With GGA-PBEsol, we obtain for anti-site disordering in IrSi (space group #62) (long-range order parameter S = 0.90, with 1 fully ordered and 0 fully disordered) (remark: a cell changed shape, which a film might not allow) a shortest distance from Ir to the nearest Ir of 2.44 Å, a shortest distance from Ir to the nearest Si of 2.29 Å and a shortest distance from Si to the nearest Si of 2.37 Å.